1. urea (CH4N2O): rMGGAC electron effective mass 0.78 electron masses
2. CdZn5S6 in R3, uniaxially strained by +3% along [11-20]: DFT-PBEsol electron effective mass 0.16 electron masses
3. SrGe2Te3 in Immm: DFT-PBEsol (remark: doubtful) electron effective mass 0.12 electron masses
4. Sn2ZrPbO6 in P4mm, external pressure of 2.5 GPa: DFT-HSE06 electron effective mass 0.33 electron masses
5. Cd4Hg3S6Se in R3m: DFT-r2SCAN electron effective mass 0.06 electron masses
6. CS2 in Pnma: rev-vdW-DF2 (remark: doubtful) electron effective mass 1.39 electron masses
7. trigonal Se, uniaxially strained by +4.5% along [11-20]: DFT (LDA) (remark: doubtful: it relaxed to a cell whose proportions differ from the given one's by over 8%) electron effective mass 0.08 electron masses
8. Y4GaInN6 in C2/m: DFT-r2SCAN electron effective mass 0.40 electron masses
9. C6H6N2O2Te in P-1: r2SCAN+D3(BJ) electron effective mass 2.17 electron masses
10. Sr2Ti3O8 in C2/m: DFT-PBEsol (remark: doubtful) electron effective mass 2.08 electron masses
11. InAlTeS2 in Cm: rVV10 electron effective mass 0.15 electron masses
12. IrAsTe in Pca21, uniaxially strained by -0.75% along [010]: mBJ electron effective mass 0.82 electron masses
13. InGaTe3 in P61: DFT-r2SCAN electron effective mass 0.49 electron masses
14. Pb4MgS5 in I4: WC electron effective mass 0.24 electron masses
15. K3In2Br5 in I4/mmm, -3.6% biaxial (100) strain at constant perpendicular cell length: DFT-PBEsol electron effective mass 0.28 electron masses
16. BaSrLaNbO6 in Cm: DFT-PBEsol (remark: doubtful) electron effective mass 1.02 electron masses